| Compound | Case | Functional | Remark | Result |
|---|---|---|---|---|
| a-InGaZnO₄ terminated by OH at an areal density of 6.9 nm⁻² | band of the bend of OH bonded to Ga and In (the higher in wavenumber of 2 such; one mode per cell) at the reacting site after the step O-MoO2Cl* + H2O → O-MoO2(OH)* + HCl (earlier: MoO2Cl2 binds at O-H and loses Cl as HCl), 1.2 nm² cell | DFT-PBEsol | not checked against measurements; one small patch, and a learned potential made the glass; the product may have lower forms; rough, from few k-points | infrared band strength per cell, summed over the two in-plane axes 290 km/mol |
| rutile titanium dioxide | platinum incorporated on the titanium sublattice, net spin 1 μB at charge -1 and 0 μB at charge -2 | HISS | the spin is unsure; a lower electronic state was found; depends on the cell's size; such values missed their lab check | E_abs for electron photoemission to the conduction band from q = -2 (vertical) 0.77 eV |
| bare (001)-oriented monoclinic HfO₂ surface | ordered monolayer of the carboxylic acid C7HF5O2 (R-COOH → RCOO* + H*, R = pentafluorophenyl, H* on a surface anion), 3.79 molecules per nm², 2 per cell | BEEF-vdW on rev-vdW-DF2 geometries | this kind of calculation missed its lab check; such changes were mostly too negative; the surface may rebuild to a lower form; includes a rearrangement of the surface | surface-dipole contribution to the work function change on coating (vacuum-level step, no band bending) -0.75 eV |
| orthorhombic Hf₀.₅Zr₀.₅O₂(100)/amorphous SiO₂ stack | O atom (bonded to 1 Si at 1.62 Å, 1 Hf at 2.10 Å and 1 Zr at 2.42 Å; 3.1 Å from the defect's centre; at the interface) at an O vacancy with added 2 H (charge 0; 0.9 Å into the orthorhombic Hf0.5Zr0.5O2 from the interface) in a stack | HSE06 ΔSCF | atoms' shifts narrowly missed their lab check; one small model of the interface; the alloy is an ordered stand-in | O 1s BE shift vs. the same atom without the defect -0.29 eV |
| a-In-Zn-O (cation ratio In:Zn = 5:1) | O atom (bonded to 3 In; 2.81 Å from the defect) at interstitial H (charge -1; as H on metal; nearest metals In at 1.9 Å, In at 2.0 Å, In at 2.8 Å, Zn at 3.0 Å and In at 3.2 Å) | DFT-r2SCAN | such values missed their lab check; a learned potential made the glass; usually not the lowest form at this charge; includes a lasting rearrangement of the glass | ¹⁷O QCC (C_Q) 5.47 MHz; EFG asymmetry parameter η 0.26 |
| amorphous Hf₂Si₂O₅N₂ with one added Co atom | charge +1, Fermi level at mid-gap, mean over cells' lowest sites | r²SCAN+rVV10 on r²SCAN geometries | not checked against measurements; a learned potential made the glass | incorporation energy with respect to bulk Co 1.28 eV; solution energy referenced to the isolated Co atom -3.61 eV |
| reaction ScCp2Cl* + Si* → ScCp2* + SiCl* on Sc/Si-terminated ScSi(010) (axes c < a < b) | - | harmonic transition-state theory on r²SCAN+rVV10//rev-vdW-DF2 | the same calculation in rev-vdW-DF2 missed its lab check on barriers; a bond is so stretched that an adsorbate may be little more than its pieces; no saddle, and the path may rise further | common logarithm of the rate constant of the back reaction in s⁻¹ per site, at 300 °C and unit coverages -0.3 |
| otherwise bare GaP(110) surface | reaction H* + H* → H2(g) (recombinative desorption) at two top atoms that face each other across a trough (Ga-H and P-H), 1.25 nm² cell | r²SCAN+rVV10 | this method missed its lab check on barriers; a state may be no true minimum | transition-state energy relative to the adsorbed products 0.75 eV |